KBrO3 (R3m)
functional: DFT (r2SCAN)
magnetic moment: 0.00 μB per atom

Li₄AsCl (I4₁/a)
functional: DFT (r2SCAN)
volumetric mass density: 2.02 g/cm^3
decomposition energy ΔEd (compound minus competing phases): 67 meV atom⁻¹
energy of cohesion: 2.92 eV atom⁻¹

RhSn (Pnma)
functional: DFT-PBEsol
magnetic moment: 0.00 μB per atom

Si: the Si(001) surface with 1 N and 3 H added, structure 906f88
functional: PBEsol
total energy change from the initial state: 0.69 eV

potassium calcium bromide (KCaBr₃) (Cmcm)
functional: hybrid DFT (HSE06)
calculated smallest valence-to-conduction band separation at the same k-point: 5.71 eV

CsCuNiSe₂ (I-4m2), (0 0 1) surface plane
functional: DFT-PBE
surface formation energy: 0.22 J/m2

crystal of SnS grown at anion share 1 and a temperature of 700 °C, with sodium doping of 10^20.3 per cm³
functional: HSE (33% exact exchange) defect energies in mass action
base-10 logarithm of the hole concentration per cm³: 20.30
log₁₀(solubility/cm⁻³): 20.22
dopant chemical potential relative to saturation: 0.0373 eV

Y₂Hf₅Be₁₂ (R-3m)
functional: DFT (r2SCAN)
volume per atom: 14.8 Å³ per atom